a mean-field microkinetic model on optB88-vdW//rev-vdW-DF2 (worse than guessing on published processes) gives thermal atomic layer deposition of ruthenium on Ru(10-11) with (ethylbenzene)(1,3-butadiene)ruthenium (EBBDRu) as the precursor and O2 as the co-reactant (doses: 10 Pa for 2 s then 100 Pa for 10 s, with 5 s purges, PhEt: ethylbenzene) (remark: this model missed its lab check; the precursor already loosens a ligand as it lands; the model has no sink for the precursor's carbon, so any that stays limits growth; no sign that the precursor is stable; saturation is unsure, as dense layers rebuild the surface) an upper temperature limit of the ALD window (scanned from 50 to 400 °C) of 400 °C. a mean-field microkinetic model on optB88-vdW//rev-vdW-DF2 (worse than guessing on published processes) gives thermal ALD of Ni on Ni(111) from NiCp2, then O2, then NH3 (doses: 10 Pa for 2 s then 100 Pa for 10 s then 100 Pa for 10 s, with 5 s purges) (remark: this model missed its lab check; the model has no sink for the precursor's carbon, so any that stays limits growth; no sign that the precursor is stable; saturation is unsure, as dense layers rebuild the surface; the window has gaps) an upper temperature limit of the ALD window (scanned from 50 to 400 °C) of 400 °C. a mean-field microkinetic model on rev-vdW-DF2 (worse than guessing on published processes) gives thermal ALD of Cu on Cu(111) from Cu(P(CH3)3)Cp, then HI, then H2 (doses: 10 Pa for 2 s then 100 Pa for 10 s then 100 Pa for 10 s, with 5 s purges) (remark: this model missed its lab check; the precursor already loosens a ligand as it lands; the model has no sink for the precursor's carbon, so any that stays limits growth; no sign that the precursor is stable; the precursor may go on decomposing, so the real window may end far lower; the film may be impure; by-products leave only because the model's crowding weakens their binding) an upper temperature limit of the ALD window (scanned from 50 to 400 °C) of 400 °C. a mean-field microkinetic model on rev-vdW-DF2 (worse than guessing on published processes) gives thermal ALD of MoSi2 on Mo/Si-terminated tetragonal MoSi2(110) from MoI4, then SiH4, then H2 (doses: 10 Pa for 2 s then 100 Pa for 10 s then 100 Pa for 10 s, with 5 s purges) (remark: this model missed its lab check; growth from the precursor alone may be false; some by-products' volatility is assumed; rests on which adsorbates are assumed to crowd each other; near this end, the outcome rests on a by-product's vapour pressure, which is very unsure) an upper temperature limit of the ALD window (scanned from 50 to 400 °C) of 400 °C. a mean-field microkinetic model on r²SCAN+rVV10//rev-vdW-DF2 (worse than guessing on published processes) predicts that two-step (AB) thermal ALD of W on single-crystal W(110), A = WOF4, B = SiH4 (doses: 10 Pa for 2 s then 100 Pa for 10 s, with 5 s purges) (remark: this model missed its lab check; some by-products' volatility is assumed; saturation is unsure, as dense layers rebuild the surface) has an upper temperature limit of the ALD window (scanned from 50 to 400 °C) of 400 °C. a mean-field microkinetic model on r²SCAN+rVV10//rev-vdW-DF2 (worse than guessing on published processes) gives thermal ALD of Pt on Pt(111) from Pt(MeCp)(CH3)3, then O2, then NH3 (doses: 10 Pa for 2 s then 100 Pa for 10 s then 100 Pa for 10 s, with 5 s purges) (remark: this model missed its lab check; the model has no sink for the precursor's carbon, so any that stays limits growth; no sign that the precursor is stable) an upper temperature limit of the ALD window (scanned from 50 to 400 °C) of 400 °C. a mean-field microkinetic model on RPBE//rev-vdW-DF2 (worse than guessing on published processes) predicts that thermal ALD, film: Ti5Si3, starting surface: Ti5Si3(0001), mixed Si/Ti termination, pulse sequence: Ti(CH3)Cl3, SiH4, H2 (doses: 10 Pa for 2 s then 100 Pa for 10 s then 100 Pa for 10 s, with 5 s purges) (remark: this model missed its lab check; growth from the precursor alone may be false; the model has no sink for the precursor's carbon, so any that stays limits growth; no sign that the precursor is stable; saturation is unsure, as dense layers rebuild the surface; a dose's limit may be the assumed depth at some temperatures) has an upper temperature limit of the ALD window (scanned from 50 to 400 °C) of 200 °C.